Computed values

We ran r²SCAN on a neutral O vacancy (5-fold site) in Ni3O4 (Cmmm) (28-atom cell, O-rich) (remark: doubtful: the cells may be in different spin or electronic states, so their differences needn't come from the stated change) and found that its energy of formation is -3.3 eV.
When the neutral point defect Ge(i) in SnGeO2 (No. 129) (relative to the pure elements, supercell of 32 atoms) is calculated with rVV10, the energy of formation is 3.4 eV.
We ran HSE on the neutral point defect Sc(Ga) (next to 5 Ga, 5 Ni and 2 Sc) in ScNi5Ga7 (No. 5) (relative to the pure elements, supercell of 26 atoms) (remark: doubtful: it includes the strain energy of another functional's geometry) and found that its energy of formation is 0.3 eV.
We ran PET-OMat-S (machine-learned potential) on the neutral point defect Sr(Ca) in SrCa2Zn2Si2 (No. 166) (relative to the pure elements, supercell of 28 atoms) and found that its energy of formation is 0.0 eV.